DFT (PBEsol) predicts that MgZrIn (P4/nmm) has a lowest q = 0 optical phonon frequency ν_opt (minus sign if imaginary) of 43.00 cm-1.
PET-OMat-S (machine-learned potential) predicts that LaRuCoSi2 (I-4m2) has a lowest q = 0 optical phonon frequency ν_opt (minus sign if imaginary) of 130.9 cm-1.
hybrid DFT (HSE06) predicts that Ti5Ni3 (Im-3m) has a lowest q = 0 optical phonon frequency ν_opt (minus sign if imaginary) of -105.8 cm-1.
EAM (force field) gives Ti3Au (Pm-3m) (on the lattice of Ti3Cu) a lowest q = 0 optical phonon frequency ν_opt (minus sign if imaginary) of 145.9 cm-1.
DFT (PBEsol) gives ZnTiF6 (Fm-3m) a lowest q = 0 optical phonon frequency ν_opt (minus sign if imaginary) of -44.05 cm-1.
vdW-DF-cx gives GeZrO3 (R3m) a lowest q = 0 optical phonon frequency ν_opt (minus sign if imaginary) of 170.3 cm-1.
DFT (r2SCAN) gives EuCu2Al (R-3m) a lowest q = 0 optical phonon frequency ν_opt (minus sign if imaginary) of 75.63 cm-1.
DFT (PBEsol) predicts that ScLuO3 (R-3c) has a lowest q = 0 optical phonon frequency ν_opt (minus sign if imaginary) of -250.3 cm-1.
Stillinger-Weber (force field) gives HgCdSeTe (R3m) a lowest q = 0 optical phonon frequency ν_opt (minus sign if imaginary) of 50.71 cm-1.
MACE-MPA-0 (machine-learned potential) predicts that PdAuSb2 (P-3m1) has a lowest q = 0 optical phonon frequency ν_opt (minus sign if imaginary) of 46.09 cm-1.
MACE-MPA-0 (machine-learned potential) predicts that Sc3PtCu2 (P4/mmm) has a lowest q = 0 optical phonon frequency ν_opt (minus sign if imaginary) of 73.09 cm-1.
DFT (PBEsol) gives BaZrIrAl (F-43m) a lowest q = 0 optical phonon frequency ν_opt (minus sign if imaginary) of 97.63 cm-1.
MACE-MPA-0 (machine-learned potential) predicts that RbAgRuCl6 (P312) has a lowest q = 0 optical phonon frequency ν_opt (minus sign if imaginary) of 34.98 cm-1.
PET-OMat-S (machine-learned potential) gives MnCo2Ni (P4/mmm) (remark: not the ground state) a lowest q = 0 optical phonon frequency ν_opt (minus sign if imaginary) of 161.7 cm-1.
MACE-MPA-0 (machine-learned potential) gives ScInAl2N4 (Cmmm) a lowest q = 0 optical phonon frequency ν_opt (minus sign if imaginary) of -142.0 cm-1.
PET-OMat-S (machine-learned potential) gives AuSi4As2 (C2/m) a lowest q = 0 optical phonon frequency ν_opt (minus sign if imaginary) of 83.36 cm-1.
DFT (PBEsol) gives TaIr5 (C2/m) a lowest q = 0 optical phonon frequency ν_opt (minus sign if imaginary) of 116.5 cm-1.
DFT (PBEsol) predicts that Mg2CdZnS4 (P3m1) has a lowest q = 0 optical phonon frequency ν_opt (minus sign if imaginary) of 39.55 cm-1, a relative permittivity ε_r (electronic contribution, averaged over directions) of 5.040 and an isotropically averaged refractive index n(λ → ∞) of 2.245.
PET-OMat-S (machine-learned potential) gives Sc4Bi3Te (Cmmm) a lowest q = 0 optical phonon frequency ν_opt (minus sign if imaginary) of 38.32 cm-1.
r²SCAN+D3(BJ) predicts that C2H2N6O4 (P21/c) has a lowest q = 0 optical phonon frequency ν_opt (minus sign if imaginary) of 38.87 cm-1.
DFT (PBEsol) gives K2AgAuO2 (C2/m) a lowest q = 0 optical phonon frequency ν_opt (minus sign if imaginary) of 57.64 cm-1.
vdW-DF-cx gives Sb2Se2S (R3m) a lowest q = 0 optical phonon frequency ν_opt (minus sign if imaginary) of 56.91 cm-1.
PET-OMAD-S (machine-learned potential) gives Y2Zn2In (P4/mbm) a lowest q = 0 optical phonon frequency ν_opt (minus sign if imaginary) of 68.50 cm-1.
PET-MAD-S 1.6 (machine-learned potential) predicts that Mg2SnS2Te (I4/mmm) has a lowest q = 0 optical phonon frequency ν_opt (minus sign if imaginary) of -138.4 cm-1.